## conversion of surface-bound Al(CH3)2 and RhCl3 into surface-bound Al(CH3)2Cl and RhCl2 on Rh(111)
optB88-vdW//rev-vdW-DF2 results
remark: this method puts whole depositions too far uphill
ΔEr (each adsorbed species calculated separately): -0.01 eV

## otherwise H-covered Si(110), band of the scissor of BH2 bonded to Si (one mode per cell) at the reacting site after the step BH3(g) → BH2* + H* (at two bonded surface atoms (bare Si and bare Si)), 1.3 nm² cell
PBEsol results
remark: not checked against measurements; the product may have lower forms; rough, from few k-points
in-plane IR intensity per cell (x + y): 55 km/mol